{"formula": "PtSrH₄", "sg": "Immm", "xc": "HSE06", "maximum first-shell bond length around strontium [Å]": 2.734}
{"formula": "Mo₂Sr₂CP₂", "sg": "C2/m", "case": "(100) plane strained biaxially by -1%", "xc": "r2SCAN", "maximum first-shell bond length around strontium [Å]": 2.812, "ε⊥ (normal to the (100) plane) [%]": 0.864}
{"formula": "BiInHg₂Sr", "sg": "C2/m", "case": "(010) plane strained biaxially by -1%", "xc": "r2SCAN", "maximum first-shell bond length around strontium [Å]": 4.030, "ε⊥ (normal to the (010) plane) [%]": 1.074}
{"formula": "Sr2Ta2O7", "sg": "Cmc21", "case": "+3% biaxial strain in the (001) plane", "xc": "r2SCAN", "maximum first-shell bond length around strontium [Å]": 2.939, "ε⊥ (normal to the (001) plane) [%]": -1.943}
{"formula": "Sr3GeO", "sg": "Pnma", "case": "+1.2% uniaxial strain along [010]", "xc": "r2SCAN", "maximum first-shell bond length around strontium [Å]": 2.598, "average transverse strain [%]": -0.249}
{"formula": "BaSrRu2O6", "sg": "Imm2", "case": "-0.75% uniaxial strain along [001]", "xc": "r2SCAN", "maximum first-shell bond length around strontium [Å]": 3.062, "average transverse strain [%]": 0.239}
{"formula": "Cu₃Sr₂O₅", "sg": "Cmmm", "case": "(010) plane strained biaxially by -1%", "xc": "r2SCAN", "maximum first-shell bond length around strontium [Å]": 2.632, "ε⊥ (normal to the (010) plane) [%]": 0.776}